Simulation summary

With r2SCAN, we obtain for the Σ9 (221) symmetric tilt grain boundary about the [1-10] axis in CsCl-type NiAl with Co in place of Al (solute coverage of 1.35 nm⁻²) (remark: not checked against measurements; a lower structure may exist) a segregation energy from the same sort of site in bulk NiAl (negative if bound) at the most stable site of -0.21 eV.